Formula & Symmetry & System & Theory & Remark & Result \\
\hline
C-type Y$_{2}$O$_{3}$ & - & nitrogen-for-oxygen substitution (NO), charge +4, C1 symmetry, local vibrational mode: the 3rd highest of 3, mostly of atoms other than the defect's N & r²SCAN & its lab check passed, but had no case like this & harmonic vibrational frequency 693 1/cm; harmonic LVM frequency (defect nitrogen as ¹⁵N instead of ¹⁴N) 692 1/cm \\
CoCp2 adsorbed on hydroxylated monoclinic HfO2(001), with 7.6 bridging OH per nm² & - & non-dissociative adsorption, θ = 0.95 nm⁻² & ωB97M-V//r2SCAN+rVV10 & not checked against measurements & E$_{ads}$ (negative for stable adsorption) -0.79 eV \\
vapor-phase conversion of RuH$_{2}$(O)F$_{2}$ and SiH$_{4}$ into RuH$_{3}$(O)F and SiH$_{3}$F by exchange of ligands & - & - & ωB97X-D3(BJ) & - & internuclear distance of the reacting Si–H bond in the second reactant 1.48 angstrom; Mayer bond order of the second reactant's reacting silicon–hydrogen bond 0.96; Hirshfeld (stockholder) charge of silicon in the second reactant 0.29 e \\
bulk diffusion of Al in Mo & - & - & RPBE & the same calculation in r2SCAN missed its lab check & substitutional Al energy relative to the most stable Al site there 0.00 eV; relative energy of the substitutional Al–vacancy pair on Mo sites, referenced to the most stable Al state there 2.68 eV \\
α-cristobalite SiO2(101) with 4.9 single silanols per nm² & - & reaction O-Sb(OEt)2* + Te(SiMe3)2 → O-Sb(OEt)(Te(SiMe3))* + SiMe3(OEt) (ligand swap with a co-reactant; following O-H* + Sb(OEt)3 → O-Sb(OEt)2* + EtOH; the grafted Sb is bonded to one O of the surface), 1.63 nm² cell & HSE06-D3(BJ)//r2SCAN+rVV10 & not checked against measurements; includes a rearrangement after desorption & overall energy barrier including desorption (largest rise from any state to a later one) 0.93 eV \\
gas-phase reaction Mo(MeCp)(CO)2(NO) + SiH(OSiH3)3 → MoH(CO)2(NO) + Si(OSiH3)3(cyclo[C(CH3)CHCHCHCH]) & - & second reactant: a molecular model of a hydride; surface modeled: silica & transition-state theory with Eckart tunneling on ωB97M-V//ωB97X-D3(BJ) & not checked against measurements & log10 of the per-collision reaction probability at 100 °C in the high-pressure limit -39.7; log10 of the per-collision reaction probability at 200 °C in the high-pressure limit -32.4; log10 of the per-collision reaction probability at 300 °C in the high-pressure limit -28.1; log10 of the per-collision reaction probability at 400 °C in the high-pressure limit -25.1 \\
ZrN(100), starting from the clean surface, with 9.5 N per nm² each exchanged for 2 O & - & A = 0.84 nm² per surface cell & rev-vdW-DF2//r2SCAN+rVV10 & a rebuilt layer, which a real surface needn't reach; the slab may be too thin & work function (WF) 3.31 eV; ΔΦ relative to the unmodified surface 0.59 eV \\
free-standing (210) slab of antipolar orthorhombic (Pbca) ZrO$_{2}$ with 8 cation layers & - & top and bottom surfaces each with 3 H$_{2}$O added per 74 Å², Miller indices of the 10.1 × 5.3 × 5.1 Å cell & r2SCAN+rVV10 & this method missed its lab check & surface energy γ (mean of both faces, relative to the crystal and free H2O at 0 K) 0.63 J/m²; [E(slab + n H$_{2}$O) − E(bare slab) − n E(H$_{2}$O)]/n -1.914 eV \\
Si(110) slab with H atoms on the remaining surface sites & - & band of the Si-Si stretch of SiH3 bonded to Si (mixed with the motion of the slab's own bonds; one mode per cell) at the reacting site after the step Si2H6(g) → SiH3* + SiH3* (at two bonded surface atoms (bare Si and bare Ge)), A$_{cell}$ = 1.3 nm² & GGA-PBEsol & the product may have lower forms; less sure, as it couples to atoms that were held & harmonic frequency 442 1/cm \\
M-phase (P21/c) Hf$_{0.5}$Zr$_{0.5}$O$_{2}$ (011) film with 8 layers of metal ions and vacuum on both sides & - & alternating Hf and Zr planes, 3 O per surface per 38 Å² cell replaced by 2 F each & one-shot HSE06 on r2SCAN+rVV10 orbitals and geometries & this method missed its lab check; the k-mesh can miss a band edge & ionisation energy from the bulk band edge (mean of both faces) 10.48 eV \\
restructured fluorinated hexagonal-La$_{2}$O$_{3}$(0001) slab with F, after HF adsorption at 6.7 per nm² & - & A = 1.20 nm² per surface cell & r2SCAN+rVV10 & a rebuilt layer, which a real surface needn't reach; from a provisional projection & initial-state average ICOHP of the back bonds to La left unbroken, for surface O that gains 1 added H neighbors -4.11 eV; ICOHP_avg,after of retained O–La back bonds for surface O coordinated by 1 added H -3.10 eV \\
a single Ta adatom on Ni(100) & - & - & RPBE & - & nearest-neighbor Ni distance at the lowest-energy site 2.33 angstrom; height above the topmost atom of the clean surface at the most stable adsorption site 1.53 angstrom; Bader charge q in the most favorable site 0.83 e; adatom local spin magnetic moment, magnitude, by Hirshfeld analysis at the energetically most favourable site 0.26 Bohr magnetons \\
wurtzite InN & P6$_{3}$mc & zirconium-for-indium substitution (ZrIn), charge state +1 & HSE & - & Zr–N interatomic distance (4 closest N neighbours) 2.08 angstrom; k$_{stretch}$(Zr–N) for the 4 nearest N atoms 10.3 eV/Å² \\
β-Si3N4(0001) with 6.0 OH and 6.0 NH per nm² & - & surface Si atom (bonded to O and 2 N, and to O of the adsorbate; 1.1 Å below the adsorbate-free surface's top heavy atom) beside adsorbed atomic O, coverage 0.67 per nm² & PBEsol ΔSCF on r2SCAN+rVV10 geometries & its lab check passed, but had no case like this; the surface is metastable, as it has a lower form; a bond of the surface opens & Si 2p3/2 BE (vs. E$_{vac}$ of the adsorbate-free surface, one-point calibration to experiment) 107.75 eV; E$_{B}$(Si 2p3/2) − E$_{B}$(substrate Si 2p3/2) 0.82 eV \\
2H-AlN & - & zirconium–gallium complex (ZrAl–GaAl), charge 0, spin 1/2, about Cs symmetry, nucleus: Ga with 4 N at 1.92 to 1.96 Å, part of the defect, 3.32 Å from the atom with the most spin & DD-PBE0 on HSE06 geometries & the isotropic part lacks core polarization & gallium-69 contact hyperfine constant 103 MHz; ⁶⁹Ga anisotropic hyperfine parameter b (A∥ = a + 2b) 4.32 MHz \\
a single Rh adatom at an A step (with a square microfacet), with Al in every second site of its edge, of Rh(111) & - & - & RPBE & the same calculation in r2SCAN+rVV10 missed its lab check on barriers; relaxed in another spin state, of nearly the same energy; the added element's arrangement is assumed & E$_{d}$ on the upper terrace (hop mechanism) 0.148 eV; step-descent barrier by hopping, from the upper step edge 0.691 eV; Ehrlich–Schwoebel barrier for hopping (step-descent saddle energy minus terrace saddle energy) 0.200 eV; ES barrier for descent by exchange, E$_{saddle}$(step) − E$_{saddle}$(terrace) -0.146 eV \\